Simulation summary

tetragonal SrMgGaGe2 in I-4m2, No. 119
functional: PBEsol
lowest optical phonon at the zone centre (negative if imaginary): 85.00 cm⁻¹

hexagonal Ag3Zn3Al in P63/m, No. 176
functional: PBEsol
lowest optical phonon at the zone centre (negative if imaginary): 60.47 cm⁻¹

monoclinic Sr5Ca2 in C2/m, No. 12
functional: PBEsol
lowest optical phonon at the zone centre (negative if imaginary): 49.15 cm⁻¹

orthorhombic Y2GaTe in Cmcm, No. 63
functional: PET-OMat-S (machine-learned potential)
lowest optical phonon at the zone centre (negative if imaginary): 52.19 cm⁻¹

hexagonal Ru5Ni3 in P-6m2, No. 187
functional: SevenNet-0 (machine-learned potential)
lowest optical phonon at the zone centre (negative if imaginary): 22.04 cm⁻¹

tetragonal Mg4RhNi in P4/mmm, No. 123
functional: PBEsol
lowest optical phonon at the zone centre (negative if imaginary): 71.53 cm⁻¹

orthorhombic SrNi2Si in Pmmn, No. 59
functional: PET-OMat-S (machine-learned potential)
lowest optical phonon at the zone centre (negative if imaginary): 58.79 cm⁻¹

trigonal CoNi2Ga6 in P-3m1, No. 164
functional: MACE-MPA-0 (machine-learned potential)
lowest optical phonon at the zone centre (negative if imaginary): 60.89 cm⁻¹

Ba2CaCu2ZnO6 in P4/mmm
functional: PBEsol
lowest optical phonon at the zone centre (negative if imaginary): 47.74 cm⁻¹

monoclinic Ba4Sr3Ca2 in C2/m, No. 12
functional: PBEsol
lowest optical phonon at the zone centre (negative if imaginary): 38.87 cm⁻¹

AgCu2Al2 in P4/mbm
functional: PET-MAD-S 1.6 (machine-learned potential)
lowest optical phonon at the zone centre (negative if imaginary): 47.52 cm⁻¹

orthorhombic CoNi5 in Cmmm, No. 65
functional: EAM (force field)
lowest optical phonon at the zone centre (negative if imaginary): 165.8 cm⁻¹